DFT results

r2SCAN+U run on TlAgCu2F8 (thallium silver copper fluoride) (I422) finished: Cu 3d PDOS per atom integrated over occupied states = 9.1, Cu 3d-band center vs. VBM (occupied states) = -4.07 eV, F 2p PDOS per atom integrated over occupied states = 5.7, F 2p-band center vs. VBM (occupied states) = -4.16 eV
r²SCAN run on ordered In0.4Ga0.6 (Fdd2) finished: Ga 4p PDOS per atom integrated over occupied states = 2.0, mean energy of the filled gallium 4p states measured from the Fermi level = -3.81 eV
r²SCAN run on La-Ni-Zn-Ga compound La2Ni3ZnGa4 (P-4m2) finished: La 5d PDOS per atom integrated over occupied states = 2.2, mean energy of the filled lanthanum 5d states measured from the Fermi level = -2.44 eV, La 4f PDOS per atom integrated over occupied states = 0.2, mean energy of the filled lanthanum 4f states measured from the Fermi level = -1.52 eV, Ni 3d PDOS per atom integrated over occupied states = 8.9, mean energy of the filled nickel 3d states measured from the Fermi level = -1.67 eV
r²SCAN run on KIrAsO6 (P312) finished: As 4p PDOS per atom integrated over occupied states = 1.1, As 4p-band center vs. VBM (occupied states) = -5.80 eV, O 2p PDOS per atom integrated over occupied states = 4.8, O 2p-band center vs. VBM (occupied states) = -3.19 eV
r²SCAN run on La-Mg-Zn compound La5Mg4Zn4 (I4/m) finished: La 5d PDOS per atom integrated over occupied states = 2.6, mean energy of the filled lanthanum 5d states measured from the Fermi level = -1.18 eV, La 4f PDOS per atom integrated over occupied states = 0.1, mean energy of the filled lanthanum 4f states measured from the Fermi level = -0.75 eV, Zn 3d PDOS per atom integrated over occupied states = 9.9, mean energy of the filled zinc 3d states measured from the Fermi level = -7.11 eV
r²SCAN run on Ni-Rh-Zn-In compound NiRhZnIn (Pmmm) finished: In 5s PDOS per atom integrated over occupied states = 1.2, mean energy of the filled indium 5s states measured from the Fermi level = -6.86 eV, In 5p PDOS per atom integrated over occupied states = 2.5, mean energy of the filled indium 5p states measured from the Fermi level = -4.12 eV
r²SCAN run on Cs3B12H12Cl (R-3m) finished: Cs 5p PDOS per atom integrated over occupied states = 6.0, Cs 5p-band center vs. VBM (occupied states) = -6.34 eV, B 2p PDOS per atom integrated over occupied states = 2.4, H 1s PDOS per atom integrated over occupied states = 1.0, H 1s-band center vs. VBM (occupied states) = -2.82 eV, Cl 3p PDOS per atom integrated over occupied states = 5.8
r2SCAN+rVV10 run on BaS (Pm-3m) finished: Ba 5p PDOS per atom integrated over occupied states = 6.0, Ba 5p-band center vs. VBM (occupied states) = -12.48 eV, S 3p PDOS per atom integrated over occupied states = 5.5, S 3p-band center vs. VBM (occupied states) = -1.27 eV
r2SCAN+rVV10 run on Sr4N2AtBr (R-3m) finished: N 2p PDOS per atom integrated over occupied states = 4.8, N 2p-band center vs. VBM (occupied states) = -0.33 eV, At 6p PDOS per atom integrated over occupied states = 5.7, At 6p-band center vs. VBM (occupied states) = -2.83 eV, Br 4p PDOS per atom integrated over occupied states = 5.7, Br 4p-band center vs. VBM (occupied states) = -4.28 eV
r2SCAN+rVV10 run on Pb2Cs3I5Cl2 (I4/mmm) finished: Cs 5p PDOS per atom integrated over occupied states = 6.0, Cs 5p-band center vs. VBM (occupied states) = -8.13 eV, Pb 6s PDOS per atom integrated over occupied states = 2.0, Pb 6s-band center vs. VBM (occupied states) = -7.02 eV, Pb 6p PDOS per atom integrated over occupied states = 1.6, I 5p PDOS per atom integrated over occupied states = 5.5
r²SCAN run on Ta4Mo3 (C2/m) finished: Ta 5d PDOS per atom integrated over occupied states = 3.9, mean energy of the filled tantalum 5d states measured from the Fermi level = -2.03 eV, Mo 4d PDOS per atom integrated over occupied states = 5.3, mean energy of the filled molybdenum 4d states measured from the Fermi level = -2.06 eV
r²SCAN run on Ba-Ni-Ga compound Ba3Ni4Ga2 (C2/m) finished: Ga 4p PDOS per atom integrated over occupied states = 2.9, mean energy of the filled gallium 4p states measured from the Fermi level = -2.50 eV
r²SCAN run on Sc-Pt-Cu compound Sc4Pt3Cu (R-3m) finished: Sc 3d PDOS per atom integrated over occupied states = 1.8, mean energy of the filled scandium 3d states measured from the Fermi level = -2.83 eV, Pt 5d PDOS per atom integrated over occupied states = 9.0, mean energy of the filled platinum 5d states measured from the Fermi level = -3.94 eV, Cu 3d PDOS per atom integrated over occupied states = 9.7, mean energy of the filled copper 3d states measured from the Fermi level = -3.25 eV
r²SCAN run on Mg-Zr-Pt compound Mg3ZrPt4 (P4/mmm) finished: Zr 4d PDOS per atom integrated over occupied states = 3.0, mean energy of the filled zirconium 4d states measured from the Fermi level = -2.89 eV, Pt 5d PDOS per atom integrated over occupied states = 9.3, mean energy of the filled platinum 5d states measured from the Fermi level = -3.65 eV
r²SCAN run on Ce-Pt-Al compound CePtAl (Pnma) finished: Ce 5d PDOS per atom integrated over occupied states = 2.2, mean energy of the filled cerium 5d states measured from the Fermi level = -2.75 eV, Ce 4f PDOS per atom integrated over occupied states = 1.2, mean energy of the filled cerium 4f states measured from the Fermi level = -0.32 eV, Pt 5d PDOS per atom integrated over occupied states = 8.9, mean energy of the filled platinum 5d states measured from the Fermi level = -3.87 eV
r2SCAN+rVV10 run on Rb2Pu2HfSe6 (rubidium plutonium hafnium selenide) (C2/m) finished: Se 4p PDOS per atom integrated over occupied states = 4.7, Se 4p-band center vs. VBM (occupied states) = -2.76 eV